DFT results

Ru2RhCoAl4 (R3m), (11-20) surface, 4.2 Å film
functional: r2SCAN+SOC
workfunction: 4.65 eV